With r2SCAN+rVV10, we obtain for KRuBr5 [P-1] a field gradient Vzz (K) of 0.74 ×10²¹ V/m², a field gradient's asymmetry (K) of 0.21, a quadrupole coupling size (K) of 1.08 MHz and a highest NQR line (K) of 0.544 MHz.